First-principles data

## InCl2(H2O)-NH2 + Br2 reaction in water (In–N bond oxidation, cluster model of InN), microsolvated by 3 additional H2O, c(etchant) = 1 mol/L, oxidation in multiple steps
LC-ωPBE-D3(BJ)/SMD//B3LYP-D4 results
remark: this method missed its lab check; includes the metal's uptake of water; the metal may hold too few waters
Gibbs energy of the product complex relative to the separated reactants (25 °C): -24.6 kJ/mol